DFT results

PtSSe over PtSe$_2$ (S, Pt and Se planes from the bottom up) under AbC AbC-to-AbC BcA sliding, stacking written from the bottom layer up, anion sites capitalized, lattice mismatch fully accommodated by strain by rev-vdW-DF2 (remark: not checked against measurements) → lattice const. 3.669 Å, change in electrostatic potential difference across the slab (vacuum above minus vacuum below) 97.6 mV, 2D switchable OOP polarization (half the absolute change in dipole moment per area) 0.432 pC/m
a parallel bilayer of CdCl2 on GaSe sliding from AbbA BcA to AbbA CaB stacking, sites lettered from the bottom, anions in capitals, strained to a common lattice by r2SCAN+rVV10 (remark: not checked against measurements) → lattice const. 3.769 Å, equibiaxial strain in the GaSe layer 0.48 %, equibiaxial strain in the CdCl$_2$ layer -1.14 %, change in electrostatic potential difference across the slab (vacuum above minus vacuum below) -4.7 mV, 2D switchable OOP polarization (half the absolute change in dipole moment per area) 0.021 pC/m, interlayer binding energy (in AbbA CaB stacking) 13.05 meV/Å²
bilayer of α-In$_2$Se$_3$-type In$_2$S$_3$, top layer fourfold side down and bottom layer fourfold side up, sliding from AcBbA BcCaB to AcBbA CaAbC stacking, P = 2 GPa along the layer normal, ABC notation starting at the bottom, uppercase for anion sites by rev-vdW-DF2 (remark: not checked against measurements; a layer's own planes slip at some shifts, so it may keep its form only by symmetry) → in-plane lattice parameter a constrained to the monolayer value 3.891 Å, change in electrostatic potential difference across the slab (vacuum above minus vacuum below) -32.0 mV, 2D switchable OOP polarization (half the absolute change in dipole moment per area) 0.142 pC/m
parallel bilayer van der Waals heterostructure of MgCl$_2$ on HfS$_2$ undergoing interlayer sliding from AbC AbC to AbC BcA, stacking written from the bottom layer up, anion sites capitalized, lattice mismatch fully accommodated by strain by LDA (remark: not checked against measurements) → lattice const. 3.563 Å, change in electrostatic potential difference across the slab (vacuum above minus vacuum below) -58.4 mV, 2D switchable OOP polarization (half the absolute change in dipole moment per area) 0.258 pC/m, sliding barrier starting from the AbC AbC stacking configuration 15.92 meV per unit cell, sliding barrier per area out of AbC AbC stacking 1.448 meV/Å^2, sliding barrier out of AbC BcA stacking 4.94 meV per unit cell
bilayer of H-MoSeTe (Te-Mo-Se from the bottom) on H-MoSeTe (Se-Mo-Te from the bottom) sliding from AbA BcB to AbA CaC stacking, site letters run upward through the stack, cations lowercase and anions uppercase by r2SCAN+rVV10 (remark: not checked against measurements) → in-plane lattice parameter a constrained to the monolayer value 3.418 Å, magnitude of the electrostatic potential step across a lone H-MoSeTe layer on this lattice 0.788 V, change in electrostatic potential difference across the slab (vacuum above minus vacuum below) 59.4 mV, 2D switchable OOP polarization (half the absolute change in dipole moment per area) 0.263 pC/m, layer-layer binding energy 20.70 meV/Å^2, sliding energy barrier 14.48 meV per unit cell
bilayer of SnSSe (S-Sn-Se from the bottom) on GaSe sliding from AbbA BaC to AbbA CbA stacking, stacking written from the bottom layer up, anion sites capitalized, lattice mismatch fully accommodated by strain by r2SCAN+rVV10 (remark: not checked against measurements) → lattice const. 3.744 Å, equibiaxial strain in the GaSe layer -0.19 %, biaxial lattice strain of the SnSSe layer (S-Sn-Se upward from the bottom) 0.21 %, magnitude of the dipole-induced potential step across an isolated SnSSe layer on this lattice 0.302 V, change in electrostatic potential difference across the slab (vacuum above minus vacuum below) -2.9 mV, 2D switchable OOP polarization (half the absolute change in dipole moment per area) 0.013 pC/m
bilayer of α-In2Se3-type Al2Te3 (fourfold side down) on α-In2Se3-type Al2Te3 (fourfold side up) sliding from AcBbA BaAcB to AcBbA CbBaC stacking, site letters run upward through the stack, cations lowercase and anions uppercase by optB86b-vdW (remark: not checked against measurements) → in-plane lattice parameter a constrained to the monolayer value 4.090 Å
bilayer of HfSSe (S-Hf-Se from the bottom) on HfSSe (Se-Hf-S from the bottom) sliding from AcB CbA to AcB AcB stacking, site letters run upward through the stack, cations lowercase and anions uppercase by r2SCAN+rVV10 (remark: not checked against measurements) → in-plane lattice parameter a constrained to the monolayer value 3.687 Å, magnitude of the dipole-induced potential step across an isolated HfSSe layer on this lattice 0.055 V, interlayer binding energy (in AcB AcB stacking) 17.01 meV/Å², sliding barrier (out of AcB AcB stacking) 24.45 meV per unit cell, sliding barrier per area (out of AcB AcB stacking) 2.077 meV/Å², sliding barrier (out of AcB CbA stacking) 4.79 meV per unit cell
5-layer stack of H-MoTe2 in AbA CaC BcB CaC AbA stacking, site letters run upward through the stack, cations lowercase and anions uppercase by r2SCAN+rVV10 → in-plane lattice parameter a constrained to the monolayer value 3.536 Å
bilayer of GaSe-type Ga2SSe (Se-Ga-Ga-S from the bottom) on GaSe sliding from AbbA BaaB to AbbA CbbC stacking, stacking written from the bottom layer up, anion sites capitalized, lattice mismatch fully accommodated by strain by r2SCAN+rVV10 (remark: not checked against measurements) → lattice const. 3.706 Å, equibiaxial strain in the GaSe layer -1.19 %, biaxial strain of the GaSe-type Ga2SSe (Se-Ga-Ga-S from the bottom) layer 1.15 %, magnitude of the electrostatic potential step across a lone GaSe-type Ga2SSe layer on this lattice 0.219 V, change in electrostatic potential difference across the slab (vacuum above minus vacuum below) 0.2 mV, 2D switchable OOP polarization (half the absolute change in dipole moment per area) 0.001 pC/m